First-principles data

r²SCAN+rVV10 with HSE06 band edges predicts that Fd-3m MgAl2O4(100) on Fd-3m ZnAl2O4(100), fit 2 has a VBO (MgAl2O4 − ZnAl2O4) of -0.502 eV and a CBO (MgAl2O4 − ZnAl2O4) of 0.729 eV.
r²SCAN predicts that BaPaO3 (#221) has a V/N of 18.1 Å³ per atom.
r²SCAN with HSE06 band edges gives ZnS(001) covered by NiGa (remark: this method failed a lab check: a barrier's change between two contacts on one III–V crystal; this method failed a lab check: a barrier's change between two nitrides or other such compounds on Si or Ge) an electron Schottky barrier of 1.52 eV and a hole Schottky barrier of 1.84 eV.
r²SCAN+rVV10 gives a (21-30)-oriented Hf3Ta2Ge3 surface (#193) a work function φ of 4.21 eV.